First-principles data

Calculations on gaseous SnCl4(OH2)⁺ (doublet, cation of: aquatetrachlorotin) with ωB97X-D3(BJ) yield a largest ∠Cl–Sn–O of 155 deg.